At the r²SCAN level, Y3Cu2Ga7 (Cmmm) shows a density of 6.57 g/cm³, an energy above competing phases of 47 meV/atom, a cohesive energy of 3.91 eV/atom and a states at Fermi level of 0.38 per eV per atom.

According to r²SCAN, double perovskite RuNiDy2O6 has a density of 8.63 g/cm³ and an energy above competing phases of 4 meV/atom.

At the r²SCAN level, Sn2IrCa (Cmcm, No. 63) shows a density of 8.77 g/cm³, an energy above competing phases of -47 meV/atom, a cohesive energy of 4.53 eV/atom and a states at Fermi level of 0.35 per eV per atom.

At the r²SCAN level, B11 CuTi shows a density of 6.56 g/cm³, an energy above competing phases of -10 meV/atom, a cohesive energy of 4.43 eV/atom and a states at Fermi level of 0.58 per eV per atom. In experiments on CuTi (amorphous), the density is 6.25 g/cm³.

According to r2SCAN+rVV10, In2CdS4 (Fd-3m, No. 227) has a density of 4.86 g/cm³, an energy above competing phases of -43 meV/atom and a cohesive energy of 3.52 eV/atom. Experimentally, it has a density of 4.85 g/cm³ (cadmoindite).

At the r²SCAN level, LiAlSe2 (Pna21) shows a density of 3.42 g/cm³, an energy above competing phases of -101 meV/atom and a cohesive energy of 3.82 eV/atom.

At the r²SCAN level, ZnLi2F4 (C2/m, No. 12) shows a density of 3.24 g/cm³, an energy above competing phases of 28 meV/atom and a cohesive energy of 4.04 eV/atom.

At the r2SCAN+rVV10 level, Bi2RhLa (P4/nmm, No. 129) shows a density of 10.34 g/cm³, an energy above competing phases of 21 meV/atom, a cohesive energy of 4.52 eV/atom and a states at Fermi level of 0.57 per eV per atom.

At the PBEsol level, Co4Zr3Ge2Si2 (Immm, No. 71) shows a density of 7.62 g/cm³, an energy above competing phases of -10 meV/atom and a states at Fermi level of 0.80 per eV per atom.

At the r²SCAN level, CaBa2Ge2N2 (P2_1/m, No. 11) shows a density of 4.82 g/cm³, an energy above competing phases of 38 meV/atom, a cohesive energy of 4.14 eV/atom and a states at Fermi level of 0.17 per eV per atom.

At the r²SCAN level, V2SnO6 (P-31m, No. 162) shows a density of 5.62 g/cm³, an energy above competing phases of 52 meV/atom, a cohesive energy of 5.62 eV/atom and a states at Fermi level of 0.05 per eV per atom.

According to r²SCAN, DyFe4Be (P6/mmm) has a density of 7.87 g/cm³, an energy above competing phases of 47 meV/atom and a states at Fermi level of 0.61 per eV per atom.

According to r²SCAN, Sc5SiSe5 (C2/m) has a density of 4.44 g/cm³, an energy above competing phases of 0 meV/atom, a cohesive energy of 5.16 eV/atom and a states at Fermi level of 0.23 per eV per atom.

According to r2SCAN+rVV10, Mg4RbP3 (P4/mmm, No. 123) has a density of 2.39 g/cm³, an energy above competing phases of 25 meV/atom and a cohesive energy of 3.13 eV/atom.

According to r²SCAN, CuGd4LiO8 (Cmmm, No. 65) has a density of 7.75 g/cm³, an energy above competing phases of 11 meV/atom and a cohesive energy of 6.18 eV/atom.

According to r²SCAN, Zr2Mn3Ir (R-3m) has a density of 9.14 g/cm³, an energy above competing phases of -28 meV/atom, a cohesive energy of 5.17 eV/atom and a states at Fermi level of 0.80 per eV per atom.

At the r²SCAN level, ordered Sn0.75Ge0.25O2 (P3_221, No. 154) shows a density of 4.88 g/cm³, an energy above competing phases of 323 meV/atom and a cohesive energy of 4.57 eV/atom.

According to HSE06, CsTbTe4 (P4/nbm) has a density of 5.91 g/cm³ and an energy above competing phases of -32 meV/atom.

According to r²SCAN, In3Ag2 (P-3m1, No. 164) has a density of 8.13 g/cm³, an energy above competing phases of 60 meV/atom, a cohesive energy of 2.59 eV/atom and a states at Fermi level of 0.33 per eV per atom.

At the r²SCAN level, TbCsS2 (P6_3/mmc, No. 194) shows a density of 5.04 g/cm³ and an energy above competing phases of -145 meV/atom.

According to r2SCAN+rVV10, 1T-TiLiS2 (P-3m1, No. 164) has a density of 3.11 g/cm³, an energy above competing phases of -37 meV/atom, a cohesive energy of 4.82 eV/atom and a states at Fermi level of 0.33 per eV per atom.

At the r²SCAN level, Ga4Cu2Ho3 (P3m1, No. 156) shows a density of 8.61 g/cm³, an energy above competing phases of 37 meV/atom and a states at Fermi level of 0.28 per eV per atom.

At the r²SCAN level, V2Ba3O7 (I4/mmm, No. 139) shows a density of 6.28 g/cm³, an energy above competing phases of 55 meV/atom and a cohesive energy of 5.89 eV/atom.

According to r²SCAN, Pd2GdCaAs2 (P6_3/mmc, No. 194) has a density of 7.40 g/cm³, an energy above competing phases of -10 meV/atom, a cohesive energy of 4.52 eV/atom and a states at Fermi level of 0.32 per eV per atom.

At the r²SCAN level, In2HgO4 (Fd-3m, No. 227) shows a density of 8.22 g/cm³, an energy above competing phases of 23 meV/atom and a cohesive energy of 3.79 eV/atom.

According to r²SCAN, Mo has a density of 10.14 g/cm³, an energy above competing phases of -2 meV/atom and a states at Fermi level of 0.56 per eV per atom. Experiment gives it a density of 10.2 g/cm³ (bc cubic, 293 K).

According to r²SCAN, YInO3 (Pnma) has a density of 6.47 g/cm³, an energy above competing phases of 44 meV/atom and a cohesive energy of 5.83 eV/atom.

At the r²SCAN level, ScNaSi2O6 pyroxene shows a density of 3.21 g/cm³, an energy above competing phases of -32 meV/atom and a cohesive energy of 6.31 eV/atom.

At the r²SCAN level, ordered Mg0.8Zn0.2Se (Cmc2_1, No. 36) shows a density of 3.63 g/cm³, an energy above competing phases of 7 meV/atom and a cohesive energy of 3.44 eV/atom.

According to r²SCAN, NaYMgWO6 (P21) has a density of 6.05 g/cm³, an energy above competing phases of -14 meV/atom and a cohesive energy of 6.11 eV/atom.

According to r2SCAN+rVV10, SnHo2I2 (R-3m, No. 166) has a density of 6.77 g/cm³ and an energy above competing phases of -12 meV/atom.

According to r2SCAN+rVV10, CdHg2Ca (Fm-3m, No. 225) has a density of 9.99 g/cm³, an energy above competing phases of -9 meV/atom, a cohesive energy of 1.69 eV/atom and a states at Fermi level of 0.44 per eV per atom.